TASK gives (V_N + H) near the interface of polar-oriented Al₀.₂₅Ga₀.₇₅N with overlying Si₃N₄ (interface 1: metal-face Al₀.₂₅Ga₀.₇₅N(0001)/Si₃N₄, 1.4 Å into Al₀.₂₅Ga₀.₇₅N) (remark: one site in one model; one charge is only metastable; the passivant doesn't stay bonded at the defect; its depth differs with its charge; the same calculation in HSE06 missed its lab check) a defect transition level (+4/+2) above EV of Al₀.₂₅Ga₀.₇₅N of -0.21 eV.